O'3-sodium nickel oxide [C2/m] / HSE06+D3 / formation enthalpy: -1.4 eV atom⁻¹